Simulation summary

La3Y3TaNbO14 [P1] (+1.6% biaxial strain in the (001) plane) was studied in DFT-PBEsol, where its longest distance from O to its first shell of neighbours equals 2.472 Å and its strain normal to the (001) plane equals -0.897 %.
Ga3AlO6 [Cm] (+1.6% uniaxial strain along [010]) was studied in DFT-PBE, where its longest distance from O to its first shell of neighbours equals 2.119 Å and its mean transverse strain equals -0.392 %.
Within DFT-PBE, TiWO5 [Pmn21] (-1.6% biaxial strain in the (001) plane) is found to have a longest distance from O to its first shell of neighbours of 2.033 Å and a strain normal to the (001) plane of 1.400 %.
Within DFT-PBEsol, W3MoO12 [Pmm2] (-1.5% uniaxial strain along [010]) is found to have a longest distance from O to its first shell of neighbours of 1.891 Å and a mean transverse strain of 0.549 %.
CaNb2O6 [Pbcn] was studied in DFT (LDA), where its longest distance from O to its first shell of neighbours equals 2.056 Å.
Within DFT-PBEsol, CaV2O6 [C2/m] (-1% uniaxial strain along [001]) is found to have a longest distance from O to its first shell of neighbours of 1.985 Å.
Within DFT-PBEsol, SrCaRu2O6 [Amm2] is found to have a longest distance from O to its first shell of neighbours of 2.027 Å.
YScO3 [Pnma] (+1.5% biaxial strain in the (001) plane) was studied in DFT-PBE, where its longest distance from O to its first shell of neighbours equals 2.538 Å and its strain normal to the (001) plane equals -1.166 %.
Within DFT-PBEsol, Mg2ZnO3 [Pmmm] (at 4.5 GPa) is found to have a longest distance from O to its first shell of neighbours of 2.117 Å and a change in volume of -2.488 %.
YLuSi2O7 [C2] (-0.8% biaxial strain in the (001) plane) was studied in DFT-PBE, where its longest distance from O to its first shell of neighbours equals 1.648 Å and its strain normal to the (001) plane equals 0.881 %.
Within DFT (LDA), SnPbO3 [Amm2] (-2.4% biaxial strain in the (001) plane) is found to have a longest distance from O to its first shell of neighbours of 2.081 Å and a strain normal to the (001) plane of 2.046 %.
thortveitite-type Mg2As2O7 (-1.5% biaxial strain in the (010) plane) was studied in DFT-PBE, where its longest distance from O to its first shell of neighbours equals 1.730 Å and its strain normal to the (010) plane equals 1.539 %.
Li2SiO3 [Cmc21] (-1.2% biaxial strain in the (001) plane) was studied in DFT-r2SCAN, where its longest distance from O to its first shell of neighbours equals 1.686 Å and its strain normal to the (001) plane equals 1.048 %.
Within rev-vdW-DF2, CuGaO2 [Cmc21] (+1.5% biaxial strain in the (001) plane) is found to have a longest distance from O to its first shell of neighbours of 2.176 Å and a strain normal to the (001) plane of -2.427 %.
Ta2O5 [C2/m] (-1.6% uniaxial strain along [010]) was studied in DFT-PBEsol, where its longest distance from O to its first shell of neighbours equals 2.066 Å and its mean transverse strain equals 1.566 %.
Within DFT-PBEsol, CrMnO4 [P21/m] (+1.6% uniaxial strain along [001]) is found to have a longest distance from O to its first shell of neighbours of 1.918 Å and a mean transverse strain of -0.858 %.